Compound & Symmetry & Functional & Mean distance from the Mo site to its 7 nearest neighbours [Å] \\
\hline
MoVSe4 & Pc & PBEsol & 2.572 \\